First-principles data

amorphous In-Ga-Zn-O (In:Ga:Zn = 4:2:3), metal atom (of those within 4 Å) whose 1s level changes most at an O vacancy (charge +2) by LAK ΔSCF on r²SCAN geometries (remark: not checked against measurements; a learned potential made the glass; some sites aren't minima in HSE06; some sites include a lasting rearrangement of the glass) -> scatter (1σ) of the core-level Zn 2p binding-energy shift (over 11 sites where that is Zn) 0.39 eV
amorphous InGaZnO4 of low density (4.75 g/cm³), nearest metal to an H on metal at an O vacancy holding one H (charge -1; with two electrons trapped on metals) by HSE06 ΔSCF on r²SCAN geometries (remark: not checked against measurements; a learned potential made the glass; some sites may ionize in a larger cell; most sites are probably less stable than at charge +1) -> scatter (1σ) of the core-level Zn 2p binding-energy shift (over 4 sites where that is Zn) 0.52 eV
amorphous In-Zn oxide (In:Zn = 1:5), nearest metal to an H on metal at an O vacancy holding one H (charge +1) by LAK ΔSCF on r²SCAN geometries (remark: not checked against measurements; a learned potential made the glass; some sites include a lasting rearrangement of the glass) -> scatter (1σ) of the core-level Zn 2p binding-energy shift (over 5 sites where that is Zn) 0.19 eV
amorphous In-Ga-Zn oxide (In:Ga:Zn = 1:1:4), metal atom (of those within 4 Å) whose 1s level changes most at interstitial H (charge +1) by LAK ΔSCF on r²SCAN geometries (remark: not checked against measurements; a learned potential made the glass; some sites include a lasting rearrangement of the glass) -> scatter (1σ) of the core-level Zn 2p binding-energy shift (over 8 sites where that is Zn) 0.44 eV
amorphous oxide of Ga and Zn in the atomic ratio 1:5, nearest metal to an H on metal at an O vacancy holding one H (charge +1) by r²SCAN ΔSCF (remark: not checked against measurements; a learned potential made the glass; some sites include a lasting rearrangement of the glass) -> scatter (1σ) of the core-level Zn 2p binding-energy shift (over 4 sites where that is Zn) 0.30 eV
amorphous In-Ga-Zn oxide (In:Ga:Zn = 1:3:6), metal with a share of the trapped electrons at an O vacancy holding one H (charge -1; with two electrons trapped on metals) by r²SCAN ΔSCF (remark: not checked against measurements; a learned potential made the glass; most sites may ionize in a larger cell; some sites include a lasting rearrangement of the glass; most sites are probably less stable than at charge +1) -> scatter (1σ) of the core-level Zn 2p binding-energy shift (over 9 sites where that is Zn) 0.32 eV
amorphous In-Ga-Zn-O (In:Ga:Zn = 3:1:1), nearest metal to an H on metal at interstitial H (charge -1) by HSE06 ΔSCF on r²SCAN geometries (remark: not checked against measurements; a learned potential made the glass; some sites include a lasting rearrangement of the glass; most sites probably have a lower form) -> scatter (1σ) of the core-level Zn 2p binding-energy shift (over 4 sites where that is Zn) 0.24 eV
amorphous In-Ga-Zn-O (In:Ga:Zn = 5:1:6), nearest metal to an H on metal at an O vacancy holding one H (charge -1; with two electrons trapped on metals) by LAK ΔSCF on r²SCAN geometries (remark: not checked against measurements; a learned potential made the glass; most sites may ionize in a larger cell; some sites include a lasting rearrangement of the glass; most sites are probably less stable than at charge +1) -> scatter (1σ) of the core-level Zn 2p binding-energy shift (over 4 sites where that is Zn) 0.16 eV
amorphous In-Ga-Zn-O (In:Ga:Zn = 10:1:1), metal atom (of those within 4 Å) whose 1s level changes most at interstitial H (charge +1) by r²SCAN ΔSCF (remark: not checked against measurements; a learned potential made the glass) -> scatter (1σ) of the core-level Zn 2p binding-energy shift (over 5 sites where that is Zn) 0.17 eV
amorphous In-Ga-Zn-O (In:Ga:Zn = 1:3:2), nearest metal to an H on metal at an O vacancy holding one H (charge -1; with two electrons trapped on metals) by r²SCAN ΔSCF (remark: not checked against measurements; a learned potential made the glass; some sites may ionize in a larger cell; some sites aren't minima in HSE06; some sites include a lasting rearrangement of the glass; most sites are probably less stable than at charge +1) -> scatter (1σ) of the core-level Zn 2p binding-energy shift (over 6 sites where that is Zn) 0.23 eV
amorphous oxide of In and Zn in the atomic ratio 1:2, nearest metal to an H on metal at interstitial H (charge -1) by HSE06 ΔSCF on r²SCAN geometries (remark: not checked against measurements; a learned potential made the glass; some sites may ionize in a larger cell; some sites aren't minima in HSE06; some sites include a lasting rearrangement of the glass; most sites probably have a lower form) -> scatter (1σ) of the core-level Zn 2p binding-energy shift (over 7 sites where that is Zn) 0.26 eV